First-principles data

Formula, Space group, Case, Theory, Remark, Formation energy [eV]
tantalum tungsten molybdenum sulfide (TaWMo2S8), Pm, "neutral Mo antisite on the S site (site 5 of 8), 24-atom cell, from the pure elements", PET-OMat-S (machine-learned potential), doubtful: it includes the strain energy of another functional's geometry, 4.25
intermetallic BaSrMg4, F-43m, "neutral Sr self-interstitial, 24-atom cell, from the pure elements", LAK, doubtful: it includes the strain energy of another functional's geometry, 2.48
AcLiSbH, P3m1, "neutral missing Sb atom, 32-atom cell, from the pure elements", r2SCAN, -, 4.12
ZrHf3S6Se2, P3m1, "neutral Zr antisite on the Hf site (site 3 of 3), 36-atom cell, from the pure elements", mBEEF, doubtful: it includes the strain energy of another functional's geometry, -0.06